Calculated properties

| Formula | Symmetry | Functional | Remark | Elastic-constant Debye temperature T_D [K] |
|---|---|---|---|---|
| Ta5NbTe6 | P-62m | MACE-MPA-0 (machine-learned potential) | doubtful: it relaxed to a cell whose proportions differ from the given one's by over 8% | 279.9 |
| MgTl2SiTe4 | I-42m | PBEsol | - | 146.9 |
| BaS3 | Cmcm | r2SCAN | - | 183.9 |
| Pb2AlNbO6 | P4/mmm | PBEsol | - | 502.9 |
| Mg2Pd2Ga | Immm | PBEsol | - | 301.8 |
| GaAl4As3N2 | R3m | PBEsol | - | 379.4 |
| Cs2KOBr | P4/mmm | PBEsol | - | 165.7 |
| K2CdSnCl6 | R-3 | PBEsol | - | 179.5 |